compound  space group  case  functional  result
ordered Hf0.5Zr0.5O2  No. 65  +0.5% (100) biaxial strain  r²SCAN  largest Hf–ligand distance in the first coordination shell 2.097 angstrom; strain perpendicular to the (100) plane -0.202 %
Sn2MoHfS8  No. 12  at a pressure of 1 GPa  r²SCAN  largest Hf–ligand distance in the first coordination shell 2.550 angstrom; (V − V0)/V0 -2.388 %